Calculated properties

NaPrSnSe3 in Imm2; HSE06 (remark: 4f levels left out); calculated direct gap E_g^dir 1.95 eV; calculated E_gap with SO coupling 1.64 eV
AgCuO₂ in C2/m; HSE06; calculated direct gap E_g^dir 1.88 eV; mass per unit volume 6.40 g/cm3; decomposition energy ΔE_d (compound minus competing phases) 112 meV per atom